{"formula": "AuInZr", "sg": "P6_3mc", "xc": "DFT-HSE06", "remark": "doubtful: it includes the strain energy of another functional's geometry", "ΔE relative to F-43m [meV atom⁻¹]": 55.21}
{"formula": "AlCsS2", "sg": "C2/c", "xc": "r²SCAN+D4", "volume [Å3/atom]": 30.6}
{"formula": "GeInPt5", "sg": "P4/mmm", "xc": "DFT-r2SCAN", "cell length a [Å]": 3.991, "lattice constant c [Å]": 7.182, "crystal density [g/cm3]": 16.88, "mean NN distance [Å]": 2.604}
{"formula": "Al2AsGaP2", "sg": "Imm2", "xc": "LAK", "volume [Å3/atom]": 21.8}
{"formula": "HfO4Sn", "sg": "C2/c", "case": "+1.5% biaxial strain in (100), no Poisson relaxation", "xc": "DD-r²SCANH", "computed energy band gap [eV]": 5.57}
{"formula": "BiLiRuZr", "sg": "F-43m", "xc": "DFT (LDA)", "computed energy band gap [eV]": 0.63}
{"formula": "ordered In0.5Al0.5P0.25As0.75", "sg": "P-4m2", "xc": "DFT-r2SCAN", "remark": "without LO-TO splitting", "top zone-centre optical mode [1/cm]": 375}
{"formula": "SrCaPt2Ga", "sg": "Imm2", "case": "-1% biaxial strain in the (010) plane", "xc": "HSEsol", "volume [Å3/atom]": 21.6}
{"formula": "ordered In0.5Ga0.5P0.75Sb0.25", "sg": "Cmm2", "xc": "PET-OMAD-S (machine-learned potential)", "θ_D from elastic constants [K]": 283.9}
{"formula": "IrAl5", "sg": "Pmmm", "xc": "PET-OMAD-S (machine-learned potential)", "formation energy from the elements [eV atom⁻¹]": -0.28}
{"formula": "AsCV2", "sg": "P6_3/mmc", "xc": "DFT-r2SCAN", "phonon-limited basal-plane resistivity at room temperature [μΩ·cm]": 35.50, "phonon contribution to the c-axis resistivity at room temperature [μΩ·cm]": 22.20, "total EPC strength λ": 0.484, "average distance an electron travels between collisions at room temperature [nm]": 4.334, "experiment": "resistivity 64 μΩ cm (211 MAX phase, 300 K), resistivity 130 μΩ cm (300 K)"}
{"formula": "MgHgSe2", "sg": "R-3m", "xc": "r²SCAN+D3(BJ)", "lowest q = 0 optical phonon frequency ν_opt (minus sign if imaginary) [1/cm]": 58.79, "ε_∞ (isotropic average)": 6.288, "long-wavelength refractive index n_∞ averaged over polarisation directions": 2.507}
{"formula": "Hf3S5Te", "sg": "P31m", "xc": "rSCAN", "directionally averaged hole effective mass (harmonic mean) [m_0]": 0.461}
{"formula": "BiIrTi6", "sg": "Pm-3", "case": "+1.5% isotropic strain within the (001) plane", "xc": "PET-OMat-S (machine-learned potential)", "remark": "without LO-TO splitting", "top zone-centre optical mode [1/cm]": 313}
{"formula": "wurtzite BeO", "sg": "P63mc", "xc": "DFT-r2SCAN", "lowest q = 0 optical phonon frequency ν_opt (minus sign if imaginary) [1/cm]": 338.3, "orientation-averaged phonon thermal conductivity at room temperature [W/m·K]": 354.4, "κ_L (⊥ c, 300 K) [W/m·K]": 358.1, "lattice thermal conductivity parallel to c (300 K) [W/m·K]": 347.1, "isotopically pure lattice thermal conductivity κ_pure at room temperature, averaged over x, y and z [W/m·K]": 362.6, "experiment": "thermal conductivity 250 W/(m K) (substrate), thermal conductivity 370 W/(m K) (bromellite, in the basal plane), thermal conductivity 2.2 W/(cm K) (ceramic, 99.5% BeO)"}
{"formula": "AcAg2BSe4", "sg": "I222", "xc": "SevenNet-0 (machine-learned potential)", "volume [Å3/atom]": 23.4}
{"formula": "NbO4Sr2", "sg": "I4/mmm", "case": "[110] axis strained uniaxially by +2%", "xc": "DFT (LDA)", "electronic density of states near the Fermi level (within about 0.2 eV) [states/eV per atom]": 0.413}
{"formula": "GaPtTi", "sg": "P6_3/mmc", "xc": "rev-vdW-DF2", "remark": "doubtful: it includes the strain energy of another functional's geometry", "formation energy from the elements [eV atom⁻¹]": -0.50}
{"formula": "AgCs4Cu3", "sg": "Pmm2", "xc": "MACE-MPA-0 (machine-learned potential)", "θ_D from elastic constants [K]": 110.5}
{"formula": "Ir4P4TeSe3", "sg": "R3", "xc": "PET-OMAD-S (machine-learned potential)", "formation energy from the elements [eV atom⁻¹]": -0.63}
{"formula": "S4Se2Sn2Zr", "sg": "P3m1", "xc": "DD-RSH-CAM", "computed energy band gap [eV]": 1.48}
{"formula": "ordered SrTa0.5Nb0.5F7", "sg": "Pm", "case": "-0.75% isotropic strain within the (001) plane", "xc": "DFT-HSE06", "computed smallest valence-to-conduction band gap at the same k-point [eV]": 7.000}
{"formula": "In2LaRh2Zn", "sg": "Cccm", "xc": "DFT-r2SCAN", "crystal density [g/cm3]": 8.724, "mean NN distance [Å]": 2.785, "cell length a [Å]": 5.721, "length of lattice vector b [Å]": 9.972, "lattice constant c [Å]": 8.538, "average distance from Zn to its 8 nearest neighbors [Å]": 2.772}
{"formula": "AlSeTi", "sg": "P4/nmm", "xc": "optPBE-vdW", "remark": "without LO-TO splitting", "top zone-centre optical mode [1/cm]": 403}
{"formula": "Se6Sn2Ti", "sg": "C2/m", "case": "[010] axis strained uniaxially by -3.6%", "xc": "r²SCAN+D3(BJ)", "maximum first-shell Se–neighbour separation r_max [Å]": 2.751, "mean lateral strain ε_lat [%]": 1.085}
{"formula": "Cu2InLaO4", "sg": "P-3m1", "case": "+1.5% isotropic strain within the (0001) plane", "xc": "SevenNet-0 (machine-learned potential)", "lowest q = 0 optical phonon frequency ν_opt (minus sign if imaginary) [1/cm]": 29.02}
{"formula": "MgZrRhAl", "sg": "F-43m", "xc": "PET-OMat-S (machine-learned potential)", "Hill shear modulus [GPa]": 54.95, "Hill Young's modulus E_H [GPa]": 143.3, "elastic stiffness constant C11 [GPa]": 161.2, "elastic stiffness constant C12 [GPa]": 101.8, "elastic stiffness constant C44 [GPa]": 82.85, "ν_H": 0.304}
{"formula": "ordered Sc0.25In0.25Al0.5N", "sg": "P2/m", "case": "+2% isotropic strain within the (001) plane", "xc": "DFT-r2SCAN", "maximum first-shell In–neighbour separation r_max [Å]": 2.287, "perpendicular strain ε_⊥ along the (001) normal [%]": -0.692}
{"formula": "ordered Rb0.5Li2.5H2At", "sg": "C222", "xc": "DFT-PBEsol", "directionally averaged hole effective mass (harmonic mean) [m_0]": 1.136}
{"formula": "Cs3FO4Se", "sg": "P-43m", "xc": "PBEsol+D4", "CBM effective mass [m_0]": 0.55}
{"formula": "Mg3S5SeZn3", "sg": "P3m1", "xc": "DFT-r2SCAN", "crystal density [g/cm3]": 3.248, "mean NN distance [Å]": 2.374, "cell length a [Å]": 3.941, "lattice constant c [Å]": 19.32, "⟨d_NN⟩ (Mg site, 4-fold coordination) [Å]": 2.440}
{"formula": "Al3As7B2Ga2", "sg": "R3m", "xc": "DFT-PBEsol", "formation energy from the elements [eV atom⁻¹]": -0.11}